Calculated properties

## (100)-oriented orthorhombic ordered AlP₀.₅As₀.₅ surface in Pmn2₁, orthorhombic, film thickness 7.9 Å
HSE results
IP: 6.2 eV

## RuPd3Ni2 in P2/m
SevenNet-l3i5 (machine-learned potential) results
G_H: 65.65 GPa
E_VRH: 176.4 GPa
Poisson's ratio (Hill): 0.344
polycrystalline longitudinal sound velocity: 5.071 km s⁻¹
shear sound speed (polycrystalline): 2.474 km s⁻¹
elastic-constant Debye temperature T_D: 344.4 K

## haydeeite (MgH₆Cu₃O₆Cl₂)
WC results
calculated largest spacing between adjacent energy levels near the Fermi level: 1.720 eV
calculated E_gap (HOMO-LUMO): 0.352 eV

## (100)-oriented monoclinic Al₆AsSb₅ surface in C2, monoclinic, film thickness 6.4 Å
HSE results
specific surface energy: 0.7 J m-2

## monoclinic VPt₄ in C2/m, monoclinic
HSE results
DOS within ~0.4 eV of E_F: 0.814 states/eV per atom

## monoclinic H₆AlO₄I in C2/c, monoclinic, Sn_Al defect, substitution level 1/4
GGA-PBEsol results
total spin moment m_s of the cell: 1 Bohr magnetons
largest on-site spin moment: 0.228 Bohr magnetons

## monoclinic ordered Sb₂S₁.₅Te₁.₅ in P2/m, monoclinic, 2D form, 2-layer-thick film
MACE-MPA-0+D3(BJ) (machine-learned potential) results
cleavage energy E_cl: 0.4 J m-2

## RhPdNiAl in F-43m, (110) surface, 6.3 Å film
HSE12s results
remark: doubtful
workfunction: 4.5 eV

## orthorhombic ordered V₃W₀.₅Mo₀.₅ in Amm2, orthorhombic, Mn_Mo defect, substitution level 1/4
r2SCAN+rVV10 results
DOS within ~0.4 eV of E_F: 1.198 states/eV per atom

## BaMnPtO6 in P312, (11-20) surface, 5.1 Å film
HSE results
remark: doubtful: the cells may be in different spin or electronic states, so their differences needn't come from the stated change
largest on-site spin moment: 1.782 Bohr magnetons

## (110)-oriented monoclinic Ag₃In₂Sn₂ surface in C2/m, monoclinic, film thickness 9.0 Å
HSE results
workfunction: 4.3 eV

## Cd2Hg4S3Se3 in Cm
PET-MAD-S 1.6 (machine-learned potential) results
volume per atom: 28 Å³/atom

## rhombohedral MoCo₃Ge₄ in R3, rhombohedral
PET-OMat-S (machine-learned potential) results
G_H: 64.50 GPa
E_VRH: 169.4 GPa
elastic stiffness c11: 232.9 GPa
elastic stiffness c12: 100.0 GPa
elastic stiffness c13: 116.4 GPa
elastic stiffness c33: 231.3 GPa

## SnTeS4 in P2/m, sheet, 1 layer
HSE06+BSE results
electron–hole binding energy of the lowest direct excitonic state: 0.494 eV
lowest bright exciton energy: 1.323 eV

## Ca2AgGa3Al4 in C222, Ge substituting for Ga (4-fold site), 1 in 9
r²SCAN results
unit cell dimension a: 6.030 Å
lattice parameter b: 6.022 Å
c-axis lattice parameter: 11.02 Å
mean distance between the dopant and its 4 nearest neighbours: 2.596 Å
relative change in volume per atom: 0.239 %

## rhombohedral Zr₃N in R-3c, rhombohedral
MACE-MPA-0 (machine-learned potential) results
bulk modulus B_0: 135 GPa

## CaPt3Si in I4mm, neutral O interstitial, 25-atom cell
r²SCAN results
maximum host-atom displacement: 0.274 Å

## orthorhombic BaScAuTe₃ in Cmcm, orthorhombic, Se_Te defect (3-fold site), substitution level 1/18
HSE results
substitutional energy: -0.4 eV

## antiperovskite tetracobalt nitride, C_N defect, substitution level 1/8
r²SCAN results
unit cell dimension a: 3.706 Å
mean distance between the dopant and its 6 nearest neighbours: 1.850 Å
relative change in volume per atom: 0.180 %

## (010)-oriented monoclinic Pb₂FeBiO₆ surface in C2/m, monoclinic, film thickness 5.7 Å
r2SCAN+rVV10 results
remark: not the ground state; doubtful: it includes the strain energy of another functional's geometry
specific surface energy: 0.6 J m-2

## glaserite-type K₃ScV₂O₈, Ba_K defect (12-fold site), dopant: Ba, 16.7%
r²SCAN results
calculated largest spacing between adjacent energy levels near the Fermi level: 3.423 eV
calculated E_gap (HOMO-LUMO): 0.000 eV

## calcium titanate-type magnesium aluminate, H_O defect (next to 4 Al), substitution level 1/40
HSE results
unit cell dimension a: 2.795 Å
lattice parameter b: 9.135 Å
c-axis lattice parameter: 9.369 Å
mean distance between the dopant and its 4 nearest neighbours: 2.006 Å
relative change in volume per atom: 0.664 %

## (010)-oriented monoclinic barium carbide surface in C2/c, monoclinic, film thickness 4.7 Å
r²SCAN results
conduction band minimum below the vacuum level: 1.1 eV

## orthorhombic Ba₂Pd₄As₃Bi in C222, orthorhombic, Ag_Pd defect (site 2 of 3), substitution level 1/12
r²SCAN results
unit cell dimension a: 6.524 Å
lattice parameter b: 6.525 Å
c-axis lattice parameter: 10.60 Å
mean distance between the dopant and its 4 nearest neighbours: 2.729 Å
relative change in volume per atom: 0.872 %